Q: What does GFN1-xTB (tight binding) give for Zr3SSe5 in P3m1 (+2% biaxial strain in the (0001) plane) (remark: doubtful: it relaxed to a cell whose proportions differ from the given one's by over 8%)?
A: The mean atomic volume is 24 A^3/atom.

In experiments on GaTe (P63/mmc), a = 4.06, c = 16.96 Å (GaS type). In experiments on GaTe (monoclinic, C2/m), the density is 5.44 g/cm³.
Q: What does r2SCAN+D3(BJ) give for hexagonal GaTe?
A: The a is 4.069 angstrom, the cell parameter along the c axis is 17.01 angstrom, the calculated density is 5.376 g/cm^3, the average nearest-neighbor distance is 2.544 angstrom, the shortest Te–X distance (X in the first shell) is 2.664 angstrom and the first-shell Te bond distance (max.) is 2.664 angstrom.

Task: estimate the DFT-r2SCAN result for Rh4As4Se3S in R3.
Answer: directionally averaged hole effective mass (harmonic mean) 0.376 m_e, highest Γ-point phonon frequency of the simulation cell 347.6 cm⁻¹ and E_mix (ref. RhAsS and RhAsSe, both P213) 8.823 meV per atom

Task: estimate the DFT-r2SCAN result for MoAs2 in C2/m, #12 (with the lattice vectors of TaAs2).
Answer: average DOS within approximately ±0.2 eV of the Fermi level 0.419 states/eV per atom